Calculated properties

According to r2SCAN on HSE06 geometries, La on Hf's site next to interstitial H in HfZrO4 [Pc] (polar orthorhombic phase, Hf and Zr in alternate (001) planes, charge -1, spin 1/2, about C1 symmetry, nucleus: O with 1 Hf at 2.10 Å, 2 Zr at 2.12 to 2.20 Å and 1 La at 2.50 Å, 2.2 Å from the atom with the most spin) (remark: this charge is never the stable one; in a test radical the isotropic part was over 25% off the all-electron value) has an isotropic ¹⁷O hyperfine constant A_iso of -11.0 MHz and a ¹⁷O dipolar hyperfine coupling T (A∥ = a_iso + 2T) of -5.42 MHz.
At the r²SCAN level, migration of the potassium interstitial in ZB indium phosphide (path: the lowest for long-range travel, charge +1) (remark: this method missed its lab check) shows a pressure derivative of the migration barrier, dE_m/dP of 6.4 Å³, a strain derivative of the migration barrier for biaxial strain in the (001) plane (tensile positive) of -25 meV/%, a minimum strain derivative of the migration barrier over orientations, uniaxial stress along [110] (tensile strain positive) of -60 meV/% and a maximum strain derivative of the migration barrier over orientations, uniaxial stress along [110] (tensile strain positive) of 35 meV/%.
According to LAK with a full core hole on r2SCAN geometries, an O atom (neighbours In at 2.07 Å (which has 5 O), In at 2.14 Å (4 O), In at 2.20 Å (6 O); 2.36 Å from the defect) at an O vacancy (charge +2; the missing O was bonded to 4 In; nearest metals In at 2.2 Å, In at 2.5 Å, In at 2.5 Å, In at 2.6 Å and In at 3.1 Å) in a-In–Ga–Zn–O with cation ratio In:Ga:Zn = 4:1:1 (1 eV broadening, energy scale calibrated to ZnO's measured peak) (remark: not checked against measurements; a learned potential made the glass) has a X-ray absorption cross-section σ at O K-edge peak 1 of 4 of 1.04 Mb, a maximum cross-section σ_max of O K-edge absorption peak 2 of 4 of 0.58 Mb, an O K-edge XANES intensity at the top of peak 3 of 4 (as a cross section) of 0.73 Mb and an O K-edge absorption cross section at the 4th of 4 peaks of 0.48 Mb.
According to HISS, a nearest-neighbor F_O–Li_Zn pair in IGZO [P2/m, No. 10] (with its cations ordered, on the O site with 3 In + 1 Zn neighbours at a mean 2.12 Å, net spin 1 μB at charge +1 and 0 μB at charge 0, in a metastable form at charge +1) (remark: such barriers missed their lab check, and real ones can be far lower) has a classical electron capture barrier at charge +1 from the configuration coordinate diagram of 0.62 eV.
At the RPBE//r2SCAN+rVV10 level, the reaction HBr(g) → Br(surface) + 1/2 H2(g) on Ru(10-10) surface carrying 6.5 adsorbed bromine atoms per nm², with no termination before adsorption (0.92 nm² cell) (remark: r2SCAN+rVV10 missed its lab check; r2SCAN+rVV10's magnetism here may be an artefact) shows a mean ΔE_rxn from zero up to this coverage of -1.26 eV.
According to HSE, a nearest-neighbor La_Hf–Y_Hf pair in hafnon (hafnium silicate) (in its lowest form at each charge) (remark: not checked against measurements) has a ΔV_rel (q = -1, E_F = E_V) of 26.6 Å³ and a defect relaxation volume in charge state -1 at E_F = E_CBM of 22.6 Å³.
According to ωB97M-V/SMD//B3LYP-D4, the aqueous-phase Si–O bond cleavage of Si(NH2)2(OH)–OSiH3 (silicon oxynitride cluster) by OH⁻ in the presence of N(CH3)4⁺ (3 further explicit waters, etchant at 1 mol/L, its parts already together, associative path) (remark: this method missed its lab check) has an electronic energy of the reactant complex relative to the isolated reactants of -77.4 kJ/mol, an electronic energy ΔE of the first TS (formation of the silicon-oxygen bond) with the isolated reactants as zero of -22.7 kJ/mol, an electronic energy of the adduct intermediate relative to the separated reactants of -76.4 kJ/mol, an electronic energy of the silicon–oxygen bond cleavage transition state (TS2) referenced to the infinitely separated reactants of -45.2 kJ/mol and an electronic energy ΔE of the product complex referenced to the free reactants of -82.4 kJ/mol.
At the ωB97M-V/SMD//B3LYP-D4 level, the aqueous reaction of HF with Si(NH2)3–NH2 (a molecular model of silicon nitride) to cleave the Si–N linkage (4 further explicit waters, etchant at 1 mol/L, associative path) (remark: this method missed its lab check; ωB97M-V's Si-N barriers are far below those from measured etch rates) shows an electronic part (gas phase) of the Gibbs activation barrier at 25 °C of 66.4 kJ/mol, an implicit solvation term in ΔG‡ (25 °C) of -32.6 kJ/mol, a ZPE part of the Gibbs barrier (25 °C) of -10.8 kJ/mol, a thermal enthalpy part of the Gibbs energy barrier at 25 °C of 3.6 kJ/mol and an entropic contribution (−TΔS‡) to the Gibbs free energy of activation at 25 °C of -8.6 kJ/mol.
According to ωB97M-V//ωB97X-D3(BJ), gaseous LaCl3(thf) (name: trichloro(tetrahydrofuran)lanthanum) (remark: not checked against measurements) has a vertical IE of 10.65 eV, a first adiabatic ionization energy of 9.48 eV, an adiabatic electron affinity of 0.47 eV and an anion VDE of 0.99 eV.
At the r²SCAN level, an O atom (bonded to 1 In and 2 Ga; 3.16 Å from the defect) at an O vacancy holding two H (charge 0; as two H on metals; the missing O was bonded to 1 In and 2 Zn; nearest metals Zn at 2.0 Å, In at 2.0 Å, Zn at 2.3 Å, In at 3.2 Å and Ga at 3.5 Å) in a-In–Ga–Zn–O with cation ratio In:Ga:Zn = 3:1:2 (remark: such values missed their lab check; a learned potential made the glass) shows a ¹⁷O C_Q of 5.16 MHz and an electric field gradient asymmetry parameter of 0.29.
At the RPBE on rescaled r2SCAN geometries level, the V_Mo–F complex in molybdenum disilicide [I4/mmm, No. 139] (F next to 1 Si, including the vacancy's formation, F taken from F2 gas, removed Mo referred to the pure element) (remark: not checked against measurements; vacancy energies converge slowly with the cell's size in this crystal) shows an E_sol (no ZPE) of 2.26 eV and an impurity solution energy after r2SCAN zero-point correction of 2.30 eV.
According to r2SCAN+rVV10, Zn-doped polar orthorhombic ZrO2 (Pca2₁) with Zn on 3.12% of cation sites and charge-compensating vacancies on 1.56% of O sites (clamped to the polar phase's (111) plane at +2% biaxial strain, in its own lowest orientation, one quasi-random Zr31ZnO63 cell) (remark: not checked against measurements) has a total energy difference with respect to the Pca2_1 ferroelectric film of 0.0 meV per formula unit.
According to DD-PBE0 on HSE06 geometries, a Pb_Hf center in m-hafnium oxide (charge -1, spin 1/2, about C1 symmetry) (remark: this charge is never the stable one) has a net unpaired spin on all hafnium atoms combined of 0.04 electrons, a net unpaired spin on all oxygen atoms combined of 0.62 electrons and a net unpaired spin on all lead atoms combined of 0.34 electrons.
At the level of a mean-field microkinetic model on optB88-vdW//rev-vdW-DF2 (worse than guessing on published processes), Pt growth on Pt(111) by thermal ALD with alternating pulses of Pt(acac)2 and SiH4 (doses: 10 Pa for 2 s then 100 Pa for 10 s, with 5 s purges, acac: acetylacetonate) (remark: this model missed its lab check; the model has no sink for the precursor's carbon, so any that stays limits growth; saturation is unsure, as dense layers rebuild the surface; unlimited, CVD-like growth from an endless supply of gas, with solid Si favoured) shows a net Pt deposition per ALD cycle at 400 °C of 1.2 atoms/nm².
At the rev-vdW-DF2 level, the band of the bend of SiH bonded to two Si (mixed with the bend of H bonded to two Si; the lower in wavenumber of 2 such; one mode per cell) at the reacting site after the step H* + H* → H2(g) (with both atoms from the first of two neighbouring top atoms that aren't dimerised (SiH-H and SiH-H); each site atom also has an outer H) on Si(001)-2x1 with a chemisorbed H layer (2.4 nm² cell) (remark: not checked against measurements; the product may have lower forms) shows an infrared intensity per cell for polarization perpendicular to the surface of 0.1 km/mol.
According to r2SCAN+rVV10, the reaction O-H* + SbBr3 → O-SbBr2* + HBr (first ligand exchange) on α-cristobalite SiO2(101) with 4.9 single silanols per nm² (1.63 nm² cell) (remark: this method missed its lab check on barriers; a higher saddle may lie on the way) has a transition-state energy relative to the adsorbed state of 0.81 eV, a transition-state energy relative to the separated reactants of 0.11 eV, a reverse reaction barrier relative to the adsorbed product state of 0.32 eV and an overall energy barrier including desorption (largest rise from any state to a later one) of 1.06 eV.